orthorhombic CaCu2SiSe3Te in Ama2 | PBEsol | energy of formation -0.58 eV per atom
SnReSe4 in C2/m | LDA (remark: doubtful: it includes the strain energy of another functional's geometry) | energy of formation -0.12 eV per atom
triclinic Mg3ZnAl2P2N8 in P1 | r2SCAN | energy of formation -1.12 eV per atom
orthorhombic Ga4AlAs3Sb2 in Imm2 | HSE06 | energy of formation -0.39 eV per atom
MgZn5Se6 in R3 | LDA (remark: doubtful: it includes the strain energy of another functional's geometry) | energy of formation -0.68 eV per atom
Sr4CaZn in P4/mmm | r2SCAN-L | energy of formation -0.05 eV per atom
TiNbCo5Pt in Pmm2 | PBEsol | energy of formation -0.36 eV per atom
monoclinic Ni2Cu4SnSb7 in Pm | WC (remark: doubtful: it includes the strain energy of another functional's geometry) | energy of formation -0.02 eV per atom